Simulation summary

(101) face of α-cristobalite SiO$_2$ carrying 4.9 NH$_2$ per nm², etch step (*O)3SiF + HF(g) + HF(g) → (*O)2SiF2 + *OH + HF(g) (HF breaking the Si-O back bond, with a second HF as the proton's relay), simulation box with 1.63 nm² in-plane area | transition-state theory on HSE06-D3(BJ)//r2SCAN+rVV10 with a CCSD(T) cluster correction (remark: r2SCAN+rVV10 missed its lab check on barriers; the surface is metastable, as it has a lower form) | log10 k (k in s⁻¹, reaction from the adsorbed state, 25 °C) -13.2 | log10 k (k in s⁻¹, reaction from the adsorbed state, 250 °C) -2.5 | log10 k (k in s⁻¹, reaction from the adsorbed state, 600 °C) 3.2
Ge(111), with one H on each top Ge atom, reaction Ge-H* + Si2Cl6 → Ge-Si(SiCl3)Cl2* + HCl (ligand exchange on a hydrogen-ended surface; SiCl3 = trichlorosilyl), 1.25 nm² cell | transition-state theory on rev-vdW-DF2//r2SCAN+rVV10 (remark: not checked against measurements) | log10 of the surface reaction rate constant in s⁻¹, starting from the adsorbed state, at 300 °C -3.2 | log10 of the surface reaction rate constant in s⁻¹, starting from the adsorbed state, at 400 °C -0.8